Simulation summary

| Formula | Symmetry | Theory | E_form [eV per atom] |
|---|---|---|---|
| Gd-Co-Be compound GdCo₃Be₂ | P6/mmm, no. 191 | DFT (r2SCAN) | -0.2 |